Simulation summary

the AbBcBbA BcCaCcB to AbBcBbA CaAbAaC sliding transition of a parallel WSi2N4 bilayer (with +4% biaxial strain applied, stacking notation starts at the bottom, capitals mark anions) was studied in rev-vdW-DF2 (remark: the same calculation in r2SCAN+rVV10 missed its lab check), where its shear domain wall width (Frenkel-Kontorova model) equals 6.29 nm.